{"compound": "In2GaAlTe4(100) surface", "space_group": "C2", "system": "10.5 Å thick film", "method": "HSE06", "remark": "doubtful: the cells may differ in a second way, such as a distortion that only some of them made, so their differences needn't come from the stated change", "E_vac − E_CBM [eV]": 4.74}
{"compound": "Ta4Mo(0001) surface", "space_group": "R-3m", "system": "14.1 Å thick film", "method": "r2SCAN", "WF [eV]": 3.59}